Simulation summary

When Al3GaS2Te4 (P1, No. 1) is calculated with optB88-vdW, the electron effective mass is 0.37 m_e. We ran r2SCAN on Cs3Rb2AuSb2 (R-3m, No. 166) and found that its electron effective mass is 0.22 m_e. We ran r2SCAN on BaSr2Sc4O9 (R-3m, No. 166) and found that its electron effective mass is 0.70 m_e. We ran WC on MgZnGeSe2S2 (C2) and found that its electron effective mass is 0.20 m_e. When KGe2H3O5 (P1, No. 1) is calculated with PBEsol, the electron effective mass is 0.52 m_e. We ran PBEsol on NaSbTi2O6 (C2/m, No. 12) and found that its electron effective mass is 1.32 m_e. We ran PBEsol on Rb2Sb2STe2Se (P1) and found that its electron effective mass is 0.60 m_e. We ran rev-vdW-DF2 on PbGe2Te3 (Cm, No. 8) and found that its electron effective mass is 0.16 m_e. We ran MVS on CdZn5S5Se (P3m1, No. 156) and found that its electron effective mass is 0.23 m_e. When SrPbCl4 (P4/mmm, No. 123) is calculated with rSCAN, the electron effective mass is 0.44 m_e. We ran AM05 on BaSrLa2I10 (C2) (remark: doubtful) and found that its electron effective mass is 1.27 m_e. We ran MN15-L on Mg3BN3 (P4/mmm, No. 123) and found that its electron effective mass is 0.28 m_e. When ScInS2 (R-3m, No. 166) is calculated with HSE06, the electron effective mass is 0.67 m_e. We ran HSE06 on Mg2HgZn2O5 (R3m) and found that its electron effective mass is 0.33 m_e. We ran r2SCAN on Cd5S3Te2 (Imm2, No. 44) and found that its electron effective mass is 0.11 m_e. When MgZn2As2 (P-3m1, No. 164) is calculated with TM (remark: doubtful: the cell isn't fully relaxed), the electron effective mass is 0.18 m_e. When Sc2CS (I-42d, No. 122) is calculated with PBEsol, the electron effective mass is 0.42 m_e. We ran HSE06 on Li4ZnN2 (R-3m) and found that its electron effective mass is 0.59 m_e. When BaSr2As2 (P-3m1, No. 164) is calculated with mTASK, the electron effective mass is 0.79 m_e. When LuTaO4 (C2/m, No. 12) is calculated with r2SCAN, the electron effective mass is 1.05 m_e. We ran PBEsol on HfNb3Se6 (R-3, No. 148) and found that its electron effective mass is 0.80 m_e. When TiSi3C4 (P-4m2, No. 115) is calculated with GFN1-xTB (tight binding) (remark: doubtful), the electron effective mass is 4.82 m_e. We ran PBEsol on CaMg3C6 (Pm, No. 6) and found that its electron effective mass is 0.57 m_e. We ran r2SCAN on AuAsS2 (P-1, No. 2) and found that its electron effective mass is 0.42 m_e. We ran LDA on Zn2Cd3S3Se2 (R3m, No. 160) and found that its electron effective mass is 0.09 m_e. We ran r²SCAN+D3(BJ) on Ba3GeS3O2 (Cmm2, No. 35) and found that its electron effective mass is 0.77 m_e. We ran r2SCAN on BaYTe2F (P4/mmm) and found that its electron effective mass is 0.28 m_e. We ran PBEsol on SrMgNI (P-3m1, No. 164) and found that its electron effective mass is 0.20 m_e. We ran r²SCAN+D3(BJ) on GaSeBr (P21/m) and found that its electron effective mass is 0.36 m_e. We ran WC on LuRhF6 (R-3, No. 148) (remark: doubtful) and found that its electron effective mass is 1.68 m_e. When Ba2ZnO2Br2 (C2/m, No. 12) is calculated with r2SCAN, the electron effective mass is 0.41 m_e. When PbZn3Hg2S5Se (Cm, No. 8) is calculated with r²SCAN+rVV10, the electron effective mass is 0.21 m_e.